Simulation summary

1. AuS2Sb2, Te at the Sb position (Te_Sb) (5-fold site) in a sheet, substitution level 1/8: DFT (PBEsol) substitutional energy 1.05 eV
2. CaSn2 (11-20) (space group R-3m, No. 166), 11.1 Å thick film: DFT (PBEsol) surface energy per unit area 0.83 J m⁻²
3. Cs2LiSb (0 1 0) (space group Cmcm, No. 63), 13.1 Å thick film: DFT (PBEsol) E_vac − E_CBM 2.53 eV
4. CuGaTa4 (space group P4/mcc, No. 124), neutral interstitial O (O_i), supercell size: 24 atoms: DFT (r2SCAN) average DOS within approximately ±0.4 eV of the Fermi level 0.608 states/eV per atom
5. CaGaSiZn2 (space group I-4m2, No. 119), Au at the Ga position (Au_Ga), substitution level 1/5: r²SCAN+SOC (remark: doubtful: it includes the strain energy of another functional's geometry) substitutional energy -0.30 eV
6. C3PZr4 (space group P63/mmc, No. 194): DFT (LDA) average DOS within approximately ±0.4 eV of the Fermi level 0.230 states/eV per atom
7. FeCN2 (iron(II) carbodiimide) (space group P63/mmc, No. 194), (11-20)-oriented surface, 4.6 Å thick film: DFT (PBEsol) (remark: not the ground state) average nearest-neighbor distance 1.412 angstrom, film thickness (nucleus to nucleus) 3.097 angstrom, shortest interatomic contact 1.225 angstrom
8. CeGaNi (space group P-62m, No. 189), neutral Ga-site vacancy (V_Ga), supercell size: 27 atoms, reference: pure elements: DFT (PBEsol) formation energy E_f 2.59 eV